Simulation summary

crystal  space group  method  Ti₂GeSi₃–Ta₂GeSi₃ mixing energy (C2 endmembers as reference) [meV per atom]
TiTaGeSi₃  C2  PET-OMat-S (machine-learned potential)  -6.414
Ta3TiGe2Si6  C2  r²SCAN  -5.310